Calculations on an O atom (of a hydroxyl; neighbours Ga at 1.96 Å (which has 5 O), Ga at 1.98 Å (5 O); H at 0.969 Å; 0.97 Å from the defect) at interstitial H (charge -1; as a hydroxyl; nearest metals Ga at 2.3 Å, Ga at 2.4 Å, Ga at 2.4 Å, Ga at 2.9 Å and Ga at 3.0 Å) in a-Ga-Zn-O (cation ratio Ga:Zn = 5:1) with r2SCAN (remark: not checked against measurements; a learned potential made the glass; metals trap two of the electrons, and in HSE06 such forms are almost never as stable as charge +1; without the cell's charged background, about 0.2 eV higher per unit of positive charge; with the core hole its sign may differ) yield an initial-state O 1s binding-energy shift (relative to its element's mean in the defect-free film) of -0.05 eV and an initial-state O 1s binding-energy shift (relative to the same atom without the defect) of 0.06 eV.
With PW6B95-D3(BJ)//ωB97X-D3(BJ), we obtain for gaseous RhOCl(CO)2 (remark: the singlet is spin-contaminated, so the true gap may be twice this) an energy of the singlet relative to the triplet of 28.9 kJ/mol.
Calculations on gaseous SnH2(NMe3) (name: dihydrido(trimethylamine)tin) with ωB97M-V without VV10//ωB97X-D3(BJ) (remark: not checked against measurements) yield a mean static electronic polarizability of 14.9 Å³.
With r2SCAN, we obtain for monoclinic Hf0.5Zr0.5O2, space group P21/c, doped with manganese (9.38% of cation sites) and containing 4.69% compensating oxygen vacancies (fully relaxed Zr15Hf14Mn3O61 supercell, one special quasi-random structure) (remark: not checked against measurements) a mean optical permittivity of 4.64.